Calculations on PtAgO2 (C2/m, #12) with MACE-MPA-0 (machine-learned potential) yield a formation energy per atom of -0.43 eV atom⁻¹.
With DFT-r2SCAN, we obtain for Pt2NiIn4 (R-3m) a formation energy per atom of -0.40 eV atom⁻¹.
Calculations on Ba7Sr4Ca (P-3m1, #164) with r2SCAN+D3(BJ)-ATM (remark: doubtful: it includes the strain energy of another functional's geometry) yield a formation energy per atom of 0.02 eV atom⁻¹.
With DFT-PBEsol, we obtain for SrMg4O5 (C2/m, #12) a formation energy per atom of -2.69 eV atom⁻¹.
Calculations on Nb2CSb (R-3m) with r2SCAN+SOC (remark: doubtful: it includes the strain energy of another functional's geometry) yield a formation energy per atom of -0.47 eV atom⁻¹.
Calculations on SrBiO3 (R-3, #148) with DFT-PBEsol yield a formation energy per atom of -1.92 eV atom⁻¹.
Calculations on Sr6SiGeO2 (Pmn21) with rMS-RPBEl (remark: doubtful: it includes the strain energy of another functional's geometry) yield a formation energy per atom of -1.28 eV atom⁻¹.
With DFT (LDA), we obtain for ordered Sr1.5Ca1.5Ga2P4 (C2, #5) (remark: doubtful: it includes the strain energy of another functional's geometry) a formation energy per atom of -0.90 eV atom⁻¹.
With vdW-DF3-opt2, we obtain for BeCdSn2As4 (I-42m) (remark: doubtful: it includes the strain energy of another functional's geometry) a formation energy per atom of -0.15 eV atom⁻¹.
Calculations on V4ZnGeC2 (P-6m2, #187) with PET-OMAD-S (machine-learned potential) yield a formation energy per atom of -0.50 eV atom⁻¹.
With DFT-PBEsol, we obtain for K2TlAgH4 (Imm2, #44) a formation energy per atom of -0.10 eV atom⁻¹.
Calculations on Mg2VI6 (C2/m, #12) with rVV10 yield a formation energy per atom of -1.20 eV atom⁻¹.